Formula; Symmetry; Case; Method; Result
CdHg4SSe4; Imm2; -; DFT (r2SCAN); lowest Γ-point phonon frequency excluding acoustic modes (imaginary reported as negative) 14.00 cm-1
Zr4NiCu; I422; -; MACE-MPA-0 (machine-learned potential); lowest Γ-point phonon frequency excluding acoustic modes (imaginary reported as negative) 73.76 cm-1
K2GeBr4; C2/m; -0.5% biaxial strain in the (001) plane; DFT (PBEsol); "lowest Γ-point phonon frequency excluding acoustic modes (imaginary reported as negative) 14.42 cm-1; average high-frequency dielectric constant 4.119; directionally averaged long-wavelength refractive index 2.030"
Hf2GeN; P63/mmc; -; DFT (PBEsol); "lowest Γ-point phonon frequency excluding acoustic modes (imaginary reported as negative) 62.92 cm-1; ρph(300 K) in the ab plane 12.68 μΩ cm; phonon-limited electrical resistivity ρc at room temperature 29.78 μΩ cm; total EPC strength λ 0.479; electronic mean free path at room temperature 7.148 nm"
L12 Pd3Sn; -; -; DFT (r2SCAN); lowest Γ-point phonon frequency excluding acoustic modes (imaginary reported as negative) 105.3 cm-1
In3Ir2Ag; P4/mmm; on the lattice of Cd3Ir2Ag; DFT (r2SCAN); lowest Γ-point phonon frequency excluding acoustic modes (imaginary reported as negative) 62.65 cm-1
InAl2P3; Immm; -; HSE03; lowest Γ-point phonon frequency excluding acoustic modes (imaginary reported as negative) 37.96 cm-1
ScIr2NiB; P4/mmm; -; DFT (PBEsol); lowest Γ-point phonon frequency excluding acoustic modes (imaginary reported as negative) 85.63 cm-1
Cu2Ir; Cmcm; -; MACE-MPA-0 (machine-learned potential); lowest Γ-point phonon frequency excluding acoustic modes (imaginary reported as negative) 83.58 cm-1
Ti4WCo3; P4/mmm; -; HSEsol; lowest Γ-point phonon frequency excluding acoustic modes (imaginary reported as negative) 75.70 cm-1
Ir4PdAuZn6; I4/mmm; -; PET-MAD-S 1.6 (machine-learned potential); lowest Γ-point phonon frequency excluding acoustic modes (imaginary reported as negative) 53.85 cm-1
BaCdOSe; P63mc; -; DFT (r2SCAN); "lowest Γ-point phonon frequency excluding acoustic modes (imaginary reported as negative) 41.97 cm-1; average lattice thermal conductivity at room temperature 3.258 W m-1 K-1; phonon thermal conductivity κph in the plane normal to c at room temperature 3.727 W m-1 K-1; lattice contribution to the c-axis thermal conductivity at room temperature 2.319 W m-1 K-1; Tr(κL)/3 at room temperature with zero isotopic mass variance 3.296 W m-1 K-1"